Computed values

With HISS, we obtain for a regular Si-Si bond near the SiO2/Si0.5Ge0.5(001) interface with Si0.5Ge0.5 strained to Si (1.5 Å into the Si0.5Ge0.5 from interface 1, at a site bonded to 1 Ge + 1 O + 2 Si) (remark: one site in one model; shallow levels aren't counted) a lowest-energy charge state over the entire Si0.5Ge0.5 bandgap of 0.00 e.